Calculated properties

At the r2SCAN+U level, CoS2O8 (space group P1) shows a number of electrons in occupied 3d states per Co atom of 6.8, an occupied Co 3d band centre relative to the VBM of -4.89 eV, a number of electrons in occupied 3p states per S atom of 1.2, an occupied S 3p band centre relative to the VBM of -6.20 eV, a number of electrons in occupied 2p states per O atom of 4.8 and an occupied O 2p band centre relative to the VBM of -3.18 eV.
At the r2SCAN meta-GGA level, Y2ScPd9 (space group P4/mmm) shows an ε1 at 633 nm of 20 and an imaginary part of the dielectric function at 633 nm of 16.
At the r2SCAN meta-GGA level, Al2NiZr (space group Cmcm) shows an Im ε_inter at ħω = 0.5 eV of 27, an Im ε_inter at ħω = 0.75 eV of 26, an Im ε_inter at ħω = 1 eV of 29, an Im ε_inter at ħω = 1.25 eV of 32, an Im ε_inter at ħω = 1.5 eV of 29 and an Im ε_inter at ħω = 2 eV of 21.
At the r2SCAN+rVV10 level, La8Sb4AsSe3 (space group R-3m) shows an average QTAIM atomic volume of La of 24.0 Å³, an average QTAIM atomic volume of Sb of 42.8 Å³, an average QTAIM atomic volume of As of 36.8 Å³ and an average QTAIM atomic volume of Se of 35.0 Å³.
According to r2SCAN+U+rVV10 shifted to the HSE06 gap, NiCuCsCl6 (space group C2) has a long-wavelength refractive index of 2.30, a high-frequency dielectric constant ε∞ of 5.28, a RI at 589 nm of 1.33, a static electronic birefringence of 0.936, a birefringence at 589 nm of 0.979 and a threshold energy for direct absorption of 1 per micrometer of 1.11 eV.
According to r2SCAN meta-GGA, Al9Ni2Ba (space group P6/mmm) has a bulk modulus of 86 GPa.
At the r2SCAN meta-GGA level, Pt2NiSe4 (space group Fd-3m) shows a DOS at EF of 0.25 per eV per atom.
According to r2SCAN+U+rVV10, K2MoBr5Cl (space group C2) has a Mo–Cl nearest-neighbor distance of 2.37 Å, a Mo–Br nearest-neighbor distance of 2.53 Å and a K–Br nearest-neighbor distance of 3.40 Å.
At the HSE06 hybrid DFT level, C19H16N2O2S (space group P-1) shows a calculated band gap of 2.86 eV.
According to r2SCAN meta-GGA, Zn3Cu7Ni2 (space group I4/mmm) has a width of the energy range where the principal components of Re ε differ in sign of 0.00 eV and an average interband ε₂ between 800 and 2500 nm of 20.
According to r2SCAN meta-GGA, Cu3CrTe2S2 (space group Cmm2) has an elastic stiffness C11 of 82.8 GPa, an elastic stiffness C12 of 24.6 GPa, an elastic stiffness C13 of 24.1 GPa, an elastic stiffness C22 of 57.3 GPa, an elastic stiffness C23 of 24.2 GPa and an elastic stiffness C33 of 60.7 GPa.
At the r2SCAN meta-GGA level, Cs3B12Cl12I (space group R-3m) shows an average Bader charge of Cs of 0.90 e, an average Bader charge of B of 0.57 e, an average Bader charge of I of -0.83 e and an average Bader charge of Cl of -0.73 e.